Calculated properties

[DFT-HSE06] monoclinic ZrO2 (P21/c), interstitial Ru (remark: a lower state may be missing; a charge may not be stable; the carriers may be the host's own; this method missed its lab check): highest stable charge state = 5 e
[r2SCAN with HSE06 band edges] ZB gallium arsenide, Mn interstitial (remark: a lower state may be missing; a further charge may be stable): highest stable charge state = 2 e, lowest stable net charge = 0.00 e
[DD-RSH-CAM] tetragonal lead titanate, Si-on-Pb substitution: highest stable charge state = 2 e
[r2SCAN with HSE06 band edges] ζ-niobium pentoxide, Cr-on-Nb substitution (remark: this method missed its lab check): highest stable charge state = 1 e, lowest stable net charge = -2 e
[r2SCAN+rVV10 with HSE06 band edges] trigonal Te (P3121), interstitial Zn (remark: a lower state may be missing; a further charge may be stable; this method missed its lab check): highest stable charge state = 2 e, lowest stable net charge = 0.00 e
[DFT-HSE06] PZT 50/50 (R3m, no. 160), F-on-O substitution, on the 9b site with 1 Ti + 1 Zr neighbours at a mean 2.05 Å (remark: a further charge may be stable; this method missed its lab check): highest stable charge state = 1 e, lowest stable net charge = 0.00 e
[DD-RSH-CAM] monoclinic hafnium oxide, Er-on-Hf substitution (remark: this method missed its lab check): highest stable charge state = 1 e, lowest stable net charge = -1 e
[DD-RSH-CAM] 2H-molybdenum disulfide (P6_3/mmc, no. 194), Na interstitial (remark: a lower state may be missing; this method missed its lab check): highest stable charge state = 1 e, lowest stable net charge = 0.00 e
[DFT-HSE06] cuprite (cuprous oxide), Ru interstitial (remark: a lower state may be missing; the guest may have taken a host atom's site; a further charge may be stable; this method missed its lab check): highest stable charge state = 1 e, lowest stable net charge = 0.00 e
[DFT-HSE06] ordered Hf0.5Zr0.5O2 (P-1, no. 2), B interstitial, an ordered alloy (remark: a lower state may be missing; this method missed its lab check): highest stable charge state = 3 e, lowest stable net charge = -1 e
[r2SCAN with HSE06 band edges] CaF2 (Fm-3m), interstitial Na (remark: a lower state may be missing; a further charge may be stable): highest stable charge state = 1 e, lowest stable net charge = 0.00 e
[DD-RSH-CAM] beta-silicon nitride (P6_3/m, no. 176), Ir-on-Si substitution (remark: a charge may not be stable; the carriers may be the host's own): highest stable charge state = 2 e
[DD-RSH-CAM] ordered Sc0.125Al0.875N (Cm, no. 8), Co-on-Al substitution, an ordered alloy, on the 2a site with 4 N neighbours at a mean 1.91 Å (remark: the carriers may be the host's own; a charge may not be stable; this method missed its lab check): highest stable charge state = 4 e
[dielectric-dependent range-separated hybrid r2SCAN] vacancy on an outer site of N in free-standing monolayer WSi2N4: most positive stable charge state = 1 e, lower end of the range of stable charges = -1 e
[DD-RSH-CAM] wurtzite zinc oxide (P6_3mc, no. 186), Y-on-Zn substitution (remark: a further charge may be stable; this method missed its lab check): highest stable charge state = 1 e, lowest stable net charge = 0.00 e
[DFT-HSE06] C (Fd-3m), P on C's site (remark: a further charge may be stable; this method missed its lab check): highest stable charge state = 1 e, lowest stable net charge = 0.00 e
[DFT-HSE06] aluminum antimonide (F-43m, no. 216), C-on-Sb substitution (remark: not checked against measurements): highest stable charge state = 0.00 e, lowest stable net charge = -1 e
[DFT-HSE06] cubic yttrium oxide, Ba-on-Y substitution, on the 8a site with 6 O neighbours at a mean 2.28 Å (remark: not checked against measurements): highest stable charge state = 1 e, lowest stable net charge = -1 e
[DD-RSH-CAM] 2H-molybdenum diselenide, C interstitial (remark: a lower state may be missing; this method missed its lab check): highest stable charge state = 0.00 e, lowest stable net charge = -2 e
[r2SCAN with HSE06 band edges] β-Ga2O3 (C2/m), Cu on Ga's site, on the 4i site with 6 O neighbours at a mean 2.00 Å (remark: a further charge may be stable; this method missed its lab check): highest stable charge state = 0.00 e, lowest stable net charge = -1 e
[DD-RSH-CAM] rutile germanium dioxide (P4_2/mnm, no. 136), P-on-Ge substitution (remark: a further charge may be stable; this method missed its lab check): highest stable charge state = 1 e, lowest stable net charge = 0.00 e
[DFT-HSE06] c-boron arsenide, F interstitial (remark: a lower state may be missing; this method missed its lab check): highest stable charge state = 1 e, lowest stable net charge = -1 e
[r2SCAN+rVV10 with HSE06 band edges] rhombohedral antimony telluride (R-3m, no. 166), C-on-Sb substitution (remark: a charge may not be stable; this method missed its lab check): highest stable charge state = 1 e
[DFT-HSE06] bixbyite indium oxide, N interstitial (remark: a lower state may be missing; a further charge may be stable; this method missed its lab check): highest stable charge state = 3 e, lowest stable net charge = 0.00 e
[DD-RSH-CAM] Zn2SnO4 (P4122), Cl on O's site, on the 8d site with 3 Zn + 1 Sn neighbours at a mean 2.04 Å (remark: a further charge may be stable; this method missed its lab check): highest stable charge state = 1 e, lowest stable net charge = 0.00 e
[DFT-HSE06] As substitutional at the Se site of freestanding single-layer 1T-PtSe2 (remark: a charge is only barely stable): most positive stable charge state = 1 e, lower end of the range of stable charges = -1 e
[DFT-HSE06] 2H-WS2 (P63/mmc), interstitial Ta (remark: a lower state may be missing; a further charge may be stable; this method missed its lab check): highest stable charge state = 2 e
[DD-RSH-CAM] LiNbO3-type lithium tantalate, N-on-O substitution (remark: a further charge may be stable; this method missed its lab check): highest stable charge state = 5 e, lowest stable net charge = -1 e
[DD-RSH-CAM] rhombohedral indium monoselenide, N-on-Se substitution, on the 3a site with 3 In neighbours at a mean 2.65 Å (remark: this method missed its lab check): highest stable charge state = 0.00 e, lowest stable net charge = -1 e
[DFT-HSE06] sapphire (alumina), Si interstitial (remark: a lower state may be missing; this method missed its lab check): highest stable charge state = 4 e, lowest stable net charge = -4 e
[DFT-HSE06] wurtzite beryllium oxide (P6_3mc, no. 186), Mo interstitial (remark: a lower state may be missing; the carriers may be the host's own; a charge may not be stable; the guest may have taken a host atom's site; a further charge may be stable; this method missed its lab check): highest stable charge state = 5 e
[DD-RSH-CAM] α-TeO2 (P41212), interstitial Cl (remark: a lower state may be missing; this method missed its lab check): highest stable charge state = 1 e, lowest stable net charge = -1 e